{"formula": "gaseous Cr(CO)4", "case": "name: tetracarbonylchromium", "xc": "ωB97M-V//ωB97X-D3(BJ)", "adiabatic electron affinity [eV]": 1.51}
{"formula": "H_i defect in amorphous Sn-Zn oxide, cation ratio Sn:Zn = 1:1", "case": "q = -1, hydroxyl site: O coordinated by Zn (2.01 Å), Sn (2.10 Å), Sn (2.53 Å), next O 1.72 Å away from H", "xc": "r²SCAN", "remark": "a learned potential made the glass; this method's wavenumbers just missed their lab check", "harmonic O-H stretch wavenumber [cm-1]": 3270, "O-H bond length [Å]": 0.988, "Bader charge of H [e]": 0.62}
{"formula": "W(s) growth from the gas-phase reactants WBr5 + 5 SiH(CH3)3 with 5 SiBr(CH3)3 and 5/2 H2 as gaseous by-products", "xc": "ωB97M-V with measured sublimation enthalpies", "remark": "this method missed its lab check", "reaction enthalpy at 298 K [eV]": -5.28}
{"formula": "gaseous Sb(CF3)2", "case": "name: bis(trifluoromethyl)antimony", "xc": "CCSD(T)//ωB97X-D3(BJ)", "remark": "not checked against measurements", "vertical ionization energy [eV]": 9.40, "adiabatic ionization energy (the cation is rearranged) [eV]": 8.57, "vertical electron affinity [eV]": 2.32, "adiabatic electron affinity [eV]": 2.49, "anion vertical detachment energy [eV]": 2.62}
{"formula": "α-Al2O3", "sg": "R-3c, #167", "case": "C-La pair (C_{Al}–La_{Al}), charge -2, spin 1/2, about C1 symmetry, nucleus: Al with 6 O at 1.78 to 2.05 Å, 2.8 Å from the atom with the most spin", "xc": "r²SCAN on HSE06 geometries", "quadrupole coupling eQVzz/h of ²⁷Al [MHz]": -4.62, "net spin on the atom (in its Voronoi cell) [electrons]": 0.011}
{"formula": "zinc-blende BP", "sg": "F-43m, #216", "case": "Pd at an interstitial site, Δμ_i = 0 for all elements, relative to the elemental phases", "xc": "rev-vdW-DF2 with HSE06 band edges", "remark": "a lower state may be missing; not checked against measurements", "formation energy with Fermi level in mid gap [eV]": 5.59, "most stable charge with Fermi level in mid gap [e]": 0.00}
{"formula": "B at the Si site of the Σ9 (221) symmetric tilt grain boundary about [1-10] in fluorite CoSi2", "case": "areal solute density 0.79 atoms/nm²", "xc": "LAK + Landauer transport", "remark": "the same calculation in r2SCAN missed its lab check on pure metals' clean boundaries; may not be converged", "specific resistance added to the clean boundary's [fΩ m²]": -0.030, "specific resistance [fΩ m²]": 2.02, "mean electron reflection probability [%]": 62.0, "Landauer conductance per area [×10¹⁵ S/m²]": 0.3064}
{"formula": "SiH3N(CH3)2 adsorbed on Ni/Si-terminated NiSi(111) precovered with 8.6 CO per nm²", "case": "1.16 nm² cell", "xc": "optB88-vdW//rev-vdW-DF2", "remark": "the same calculation in rev-vdW-DF2 missed its lab check on clean surfaces; the surface itself rearranges; an adsorbed state may be short-lived; it may split as it lands; it binds differently on the clean surface", "change in adsorption energy from the clean surface (positive if weaker) [eV]": 0.60}
{"formula": "amorphous In-Ga-Zn oxide (In:Ga:Zn = 2:3:1)", "case": "Ga atom (bonded to 4 O; 2.28 Å from the defect) at an O vacancy holding one H (charge -1; as H on metal; the missing O was bonded to 2 In and 1 Ga; nearest metals In at 1.6 Å, Ga at 2.4 Å, In at 2.4 Å, Ga at 2.8 Å and Zn at 3.1 Å)", "xc": "HSE06 on r²SCAN geometries", "remark": "such values missed their lab check; a learned potential made the glass; metals trap two of the electrons, and in HSE06 such forms are almost never as stable as charge +1; the sign means little, as η is near 1", "quadrupole coupling C_Q of ⁷¹Ga [MHz]": -11.5}
{"formula": "the gas-phase protolysis Sn(N(CH3)2)4 + CH3OH → Sn(N(CH3)2)3(CH3O) + HN(CH3)2", "xc": "transition-state theory with Eckart tunneling on ωB97M-V//ωB97X-D3(BJ)", "remark": "this method missed its lab check on rates; overstated, as the saddle lies below the reactants", "log10 of the reaction probability per collision (100 °C, high-pressure limit)": -4.6, "log10 of the reaction probability per collision (200 °C, high-pressure limit)": -4.7, "log10 of the reaction probability per collision (300 °C, high-pressure limit)": -4.7, "log10 of the reaction probability per collision (400 °C, high-pressure limit)": -4.7}
{"formula": "reaction Al(CH3CH(CH2)CH3)2(dmap)* → Al(CH3CH(CH2)CH3)2* + dmap* on Al/Cu-terminated η2-CuAl(001) (axes b < c < a)", "case": "dmap: 1-dimethylamino-2-propoxide", "xc": "optB88-vdW//rev-vdW-DF2", "remark": "this method puts whole depositions too far uphill", "reaction energy (each species adsorbed separately) [eV]": 0.44}
{"formula": "amorphous gallium-zinc oxide (2:1 Ga:Zn)", "case": "O atom (bonded to 2 Ga and 1 Zn; to 3 Ga and 1 Zn without the defect; 2.90 Å from the defect) at an O vacancy (charge +2; the missing O was bonded to 3 Ga; nearest metals Ga at 2.7 Å, Ga at 2.7 Å, Ga at 3.3 Å, Zn at 3.3 Å and Ga at 3.3 Å)", "xc": "HSE06 on r²SCAN geometries", "remark": "such values missed their lab check; a learned potential made the glass", "quadrupole coupling C_Q of ¹⁷O [MHz]": -4.35}
{"formula": "wurtzite GaN", "sg": "P63mc, #186", "case": "Hg substituting for Ga, charge 0, spin 1/2, about Cs symmetry, nucleus: Hg with 4 N at 2.17 to 2.32 Å, part of the defect, 2.32 Å from the atom with the most spin", "xc": "HSE06", "remark": "the isotropic part lacks core polarization", "isotropic ¹⁹⁹Hg hyperfine coupling a [MHz]": -1302, "axial ¹⁹⁹Hg hyperfine coupling b (A∥ = a + 2b) [MHz]": 108}
{"formula": "bilayer of WSiGeN4 (N-Si-N-W-N-Ge-N from the bottom) on WSiGeN4 (N-Ge-N-W-N-Si-N from the bottom) midway between AbBcBbA BcCaCcB and AbBcBbA CaAbAaC stacking", "case": "stacking listed bottom to top, anions in uppercase", "xc": "optB86b-vdW", "remark": "not checked against measurements", "energy relative to AbBcBbA BcCaCcB stacking [meV per unit cell]": 13.60, "interlayer spacing between the facing atomic planes [Å]": 3.073}
{"formula": "the reaction 4.362 W(s) + N2O(g) → 0.02128 W17O47(s) + 2 W2N(s)", "xc": "r²SCAN+rVV10//rev-vdW-DF2", "remark": "not checked against measurements", "electronic reaction energy [eV]": -5.13, "reaction free energy with each gas at 1 bar (200 °C) [eV]": -4.29, "reaction free energy with each gas at 1 bar (300 °C) [eV]": -4.10, "reaction free energy with each gas at 1 bar (400 °C) [eV]": -3.92}
{"formula": "amorphous indium-zinc oxide (2:1 In:Zn)", "case": "In atom (bonded to 6 O; to 5 O without the defect; 3.36 Å from the defect) at an O vacancy with one H 3.7 Å away (charge -1; as H on metal; the missing O was bonded to 1 In and 2 Zn; the metals nearest to the vacant site are Zn at 1.7 Å, In at 1.8 Å, Zn at 1.8 Å, Zn at 3.0 Å and In at 3.4 Å)", "xc": "r²SCAN", "remark": "such values missed their lab check, which had only other elements; a learned potential made the glass; it may ionize in a larger cell; metals trap two of the electrons, and in HSE06 such forms are almost never as stable as charge +1", "quadrupole coupling C_Q of ¹¹⁵In [MHz]": -170, "field-gradient asymmetry η": 0.71}
{"formula": "Ru(0001), with a quarter layer of O in hcp hollows (2×2)", "case": "reaction Si2Cl6 → SiCl3* + SiCl3* (dissociative adsorption; SiCl3 = trichlorosilyl), 1.01 nm² cell", "xc": "r²SCAN+rVV10", "remark": "a more strongly bound state lies off this path", "zero-point correction to the adsorption energy before reaction [eV]": 0.01}
{"formula": "cleavage of the Ge–O bond by aqueous OH⁻ in the Ge(OH)3-OGe(OH)3 cluster model of GeO2", "case": "2 additional explicit water molecules, 1 M etchant, associative mechanism", "xc": "LC-ωPBE-D3(BJ)/SMD//B3LYP-D4", "remark": "this method missed its lab check", "Gibbs energy of the reactant complex relative to the separated reactants (25 °C) [kJ/mol]": -30.3, "Gibbs energy of the first transition state relative to the separated reactants (Ge-O forms and H transfer, 25 °C) [kJ/mol]": -11.3, "Gibbs energy of the intermediate relative to the separated reactants (adduct, 25 °C) [kJ/mol]": -34.4, "Gibbs energy of the second transition state relative to the separated reactants (Ge-O breaks, 25 °C) [kJ/mol]": -2.4, "Gibbs energy of the product complex relative to the separated reactants (25 °C) [kJ/mol]": -21.8}
{"formula": "gas-phase reaction Cr(CO)5(NCMe) → Cr(CO)5 + MeCN", "case": "NCMe: acetonitrile", "xc": "a collision-limit estimate on PBE0-D3(BJ)", "remark": "not checked against measurements", "log10 of an upper bound on the high-pressure rate constant in s⁻¹ (200 °C)": 3.6, "log10 of an upper bound on the high-pressure rate constant in s⁻¹ (300 °C)": 6.1, "log10 of an upper bound on the high-pressure rate constant in s⁻¹ (400 °C)": 7.9}
{"formula": "substitutional Sc on one Si site 4.6 Å below the Si-terminated NiSi2(111) surface", "xc": "rev-vdW-DF2", "height of Sc above the clean surface's top atoms [Å]": -4.55, "displacement of Sc from the lattice site [Å]": 0.07, "distance from Sc to the nearest Ni [Å]": 2.46, "distance from Sc to the nearest Si [Å]": 2.74, "Bader charge of Sc [e]": 1.36, "largest displacement of a host atom [Å]": 0.22}
{"formula": "amorphous Ga-Zn oxide (Ga:Zn = 1:5)", "case": "O atom (of a hydroxyl; neighbours Zn at 2.01 Å (which has 4 O), Zn at 2.04 Å (4 O), Zn at 2.24 Å (5 O); H at 0.987 Å; 0.99 Å from the defect) at interstitial H (charge -1; as a hydroxyl; nearest metals Zn at 2.3 Å, Zn at 2.3 Å, Ga at 2.4 Å, Zn at 2.4 Å and Zn at 2.6 Å)", "xc": "r²SCAN", "remark": "not checked against measurements; a learned potential made the glass; it may ionize in a larger cell; metals trap two of the electrons, and in HSE06 such forms are almost never as stable as charge +1; without the cell's charged background, about 0.2 eV higher per unit of positive charge; with the core hole its sign may differ", "initial-state O 1s binding-energy shift (relative to its element's mean in the defect-free film) [eV]": 0.47, "initial-state O 1s binding-energy shift (relative to the same atom without the defect) [eV]": 0.35}
{"formula": "Al3Nb", "sg": "I4/mmm, #139", "case": "Ga substituting for Al, most favorable crystallographically distinct site", "xc": "PBEsol on r²SCAN geometries", "remark": "not checked against measurements", "solution energy (against bulk Ga and bulk Al) [eV]": -0.01}
{"formula": "NTi2", "sg": "P42/mnm, #136", "case": "B at an interstitial site, competing low-energy geometry, B_N plus the kicked-out N in an off-lattice position, B coordination: 6 Ti + 1 N, d(B–nearest ideal N site) = 0.18 Å", "xc": "r²SCAN", "shortest B-Ti distance [Å]": 2.09, "shortest B-N distance [Å]": 2.60}
{"formula": "isolated Mn atom on suspended defect-free single-layer 2H-WSe2, strained 4% biaxially in tension", "xc": "RPBE on r²SCAN+rVV10 geometries", "remark": "not checked against measurements; assumes that the spin changes freely", "barrier to pass through the sheet from its deepest site [eV]": 1.36}
{"formula": "Si0.5Ge0.5(100)-(2×1), with one H on each dimer atom, then modified (added HCl: 4.9 per nm²)", "case": "recoil ejection of H from the surface, kick along the outward normal to the H atom, which has 1 H-Ge bond to the surface and lies 1.98 Å below the highest atom, 1.22 nm² cell at 0 K, one trajectory after a recoil of 3.443 eV", "xc": "r²SCAN molecular dynamics", "kinetic energy of the H along the normal (at 2.22 fs) [eV]": 2.36, "kinetic energy of the H along the normal (at 5.2 fs) [eV]": 0.98, "kinetic energy of the H along the normal (at 9.7 fs) [eV]": 0.43, "kinetic energy of the H along the normal (at 15.96 fs) [eV]": 0.23, "kinetic energy of the H along the normal (at 25.19 fs) [eV]": 0.17, "kinetic energy of the H along the normal (at 33.93 fs) [eV]": 0.17}
{"formula": "cubic CdTe", "case": "Re substituting for Cd, total magnetic moment 1 μB for q = +2 and 0 μB for q = +1", "xc": "r²SCAN", "remark": "such values missed their lab check", "relaxation energy (charge +2, from the geometry of charge +1) [eV]": 0.14, "Huang Rhys factor (charge +2, from the geometry of charge +1)": 11, "effective phonon energy (charge +2, along the +2/+1 configuration coordinate) [meV]": 10, "relaxation energy (charge +1, from the geometry of charge +2) [eV]": 0.15, "Huang Rhys factor (charge +1, from the geometry of charge +2)": 11, "effective phonon energy (charge +1, along the +2/+1 configuration coordinate) [meV]": 12}
{"formula": "melt-quenched amorphous InGaZnO4 (quench rate 3 K/ps)", "case": "O atom (bonded to 2 In and 2 Ga; 3.71 Å from the defect) at an O vacancy holding one H (charge -1; as H on metal; the missing O was bonded to 3 Ga; nearest metals Ga at 1.7 Å, Ga at 2.0 Å, Ga at 2.2 Å, Ga at 3.0 Å and Zn at 3.3 Å)", "xc": "r²SCAN", "remark": "such values missed their lab check; a learned potential made the glass; metals trap two of the electrons, and in HSE06 such forms are almost never as stable as charge +1", "quadrupole coupling C_Q of ¹⁷O [MHz]": 3.12, "field-gradient asymmetry η": 0.27}
{"formula": "near-interface C_O plus F in an a-Al2O3/a-InGaZnO4 stack", "case": "in the amorphous InGaZnO4, 1.2 Å away from interface 1", "xc": "r²SCAN", "remark": "one site in one model; one charge is only metastable; the glass itself may hold the carrier; a nearby site is lower; a lower state of another sort isn't counted; includes a wider rearrangement of the stack; an unsure charge correction; its depth differs with its charge; the same calculation in HSE06 missed its lab check", "transition level above valence band of amorphous InGaZnO4 (+5/+3) [eV]": 2.00}
{"formula": "clean Al(111) surface after addition of 10.9 Cl/nm²", "case": "recoil ejection of AlCl from the surface, kick along the outward normal to the group fragment of 1 Al and 1 Cl as a whole with ligands that it shared with its neighbours, which has 7 Al-Al and 1 Cl-Al bonds to the surface and whose Al lies 5.66 Å below the highest atom, 0.83 nm² cell at 0 K", "xc": "r²SCAN molecular dynamics", "remark": "not checked against measurements", "outward kinetic energy left to the fragment of 1 Al and 1 Cl once it has escaped (estimated after a recoil of 3.125 eV) [eV]": 0.27, "outward kinetic energy left to the fragment of 1 Al and 1 Cl once it has escaped (estimated after a recoil of 3.27 eV) [eV]": 0.43, "outward kinetic energy left to the fragment of 1 Al and 1 Cl once it has escaped (estimated after a recoil of 3.829 eV) [eV]": 0.82}
{"formula": "amorphous SiO2 with 4.1 OH per nm²", "case": "band of the O-H stretch of OH bonded to Si (2 modes per cell) at the reacting site before the step O-H* + SiMe3(NC4H8) → O-SiMe2(NC4H8)* + CH4, 1.5 nm² cell", "xc": "rev-vdW-DF2", "remark": "one small patch, and a learned potential made the glass", "mean length of the stretching bonds [Å]": 0.970}
{"formula": "rutile GeO2", "case": "Zn substituting for Ge, charge -1, spin 1/2, about D2h symmetry, nucleus: Ge with 6 O at 1.87 to 1.92 Å, 3.42 Å from the atom with the most spin, mean of 4 alike", "xc": "r²SCAN on HSE06 geometries", "quadrupole coupling eQVzz/h of ⁷³Ge [MHz]": 12.1, "net spin on the atom (in its Voronoi cell) [electrons]": -0.001}
{"formula": "interstitial H near the interfaces of the HfO2/SiO2 stack on Si(110)", "case": "1.8 Å into the amorphous SiO2 from interface 1, the upper (110) face of Si against SiO2, bonded to 1 O at charge +1, bonded to 1 Hf + 1 Si at charge -1", "xc": "HISS", "remark": "one site in one model; a metastable level in HSE06; the H stays a proton, with its electrons on the stack's own atoms; its depth differs with its charge; the same calculation in HSE06 missed its lab check", "transition level above valence band of Si (0/-1) [eV]": 0.29}